Calculated properties

[PBEsol] cubic intermetallic Sc₈Ag₄Ga₃Sn (Pm-3m): magnetization M = 0.00 Bohr magnetons per atom
[r2SCAN] orthorhombic TaAsO₅ (Ama2), neutral O vacancy: total magnetic moment difference (cell with one vacancy minus perfect cell) = 0.00 μB